Crystal & Space group & System & Method & Remark & Result & measured \\
\hline
MnAl5 & P-62m, No. 189 & - & vdW-DF3-opt1 & - & G_VRH 62.20 GPa; Young's modulus (Voigt–Reuss–Hill average) 158.6 GPa; elastic tensor component C11 210.5 GPa; elastic tensor component C12 94.18 GPa; elastic tensor component C13 57.88 GPa; elastic tensor component C33 215.6 GPa & - \\
Al2C & P-3m1 & on the lattice of Al2B & MS0 & - & theoretical band gap 0.00 eV & - \\
Ti2Ru3IrAl2 & P4/mmm, No. 123 & - & hybrid DFT (HSE06) & - & DOS near EF (about ±0.2 eV) 0.225 states/eV per atom & - \\
NaPtPS4 & I4/mcm & - & hybrid DFT (HSE06) & - & theoretical band gap 2.61 eV & - \\
Li2InCl3 & Immm & - & DFT (LDA) & - & directionally averaged hole effective mass (harmonic mean) 0.741 m₀ & - \\
BaSbAs & P21/m, No. 11 & - & HISS & - & V/N 32.4 Å³/atom & - \\
TiPtAu2 & P4/mmm, No. 123 & - & DFT (LDA) & - & total magnetic moment per atom 0.27 μB/atom & - \\
Li2TeF6 & P-31m, No. 162 & - & DFT (LDA) & - & electron band mass 1.36 m₀ & - \\
cubic NaBH4 & F-43m, No. 216 & - & hybrid DFT (HSE06) & - & theoretical lowest direct bandgap 8.084 eV & - \\
Ca4Mg4SnGe3 & I4mm, No. 107 & - & DFT (LDA) & - & formation energy referenced to the P4/nmm phases of CaMgSn and CaMgGe 9.805 meV per atom & - \\
Ti3TaNb2W3Al3 & Imm2, No. 44 & - & HSEsol+SOC & - & formation energy referenced to the F-43m phases of TiNbWAl and TiTaWAl -0.041 meV per atom & - \\
TiRu2RhAl2 & Cmmm, No. 65 & +1.2% strain applied along the [010] axis & hybrid DFT (HSE06) & - & lowest zone-center optical phonon frequency (negative if imaginary) 140.4 cm⁻¹ & - \\
LiRhSSe & R3m, No. 160 & - & DFT (LDA) & - & electron band mass 0.34 m₀ & - \\
Zr6C5 & C2/m & - & HSEsol & - & DOS near EF (about ±0.4 eV) 0.206 states/eV per atom & - \\
Al2SSe2 & Cm, No. 8 & - & PET-OMAD-S (machine-learned potential) & without LO-TO splitting & top zone-centre optical mode 424 cm⁻¹ & - \\
WMoC & P-3m1, No. 164 & - & WC & - & theoretical band gap 0.00 eV & - \\
rhombohedral BaTiO3 & R3m, No. 160 & under uniaxial strain of +1.5% in the [11-20] direction, other dimensions fixed & DFT (LDA) & - & theoretical band gap 2.30 eV & unstrained BaTiO3 (P4mm): band gap 3.4 eV \\
Bi4S4I3Cl & P3m1, No. 156 & - & PET-OMat-S+D3(BJ) (machine-learned potential) & - & bulk modulus B0 22 GPa & - \\
TiMoVCrC2 & P4mm, No. 99 & - & HSEsol & - & V/N 10.7 Å³/atom & - \\
SrCO3 & Imm2 & - & vdW-DF-C09 & - & electron band mass 0.57 m₀ & - \\
Ta8Ag & I4/mmm, No. 139 & - & DFT (r2SCAN) & - & DOS near EF (about ±0.2 eV) 0.809 states/eV per atom & - \\
SrCa2As2P & Amm2, No. 38 & - & DFT (r2SCAN) & - & highest Γ-point phonon frequency of the simulation cell 373.2 cm⁻¹; formation energy referenced to the P-62m phases of Ca3As2P and Sr3As2P 11.14 meV per atom & - \\
rhombohedral perovskite BiAlO3 & - & - & DFT (r2SCAN) & - & heat of formation -2.26 eV/atom & - \\
WMoS3Se & P3m1 & at 1 GPa & r2SCAN+D3(BJ) & - & lattice parameter a 3.192 Å; lattice parameter c 12.34 Å; volumetric mass density 6.936 g/cm3; average distance from each atom to its closest neighbor 2.422 Å; shortest W–X distance (X in the first shell) 2.401 Å; maximum first-shell bond length around tungsten 2.516 Å & - \\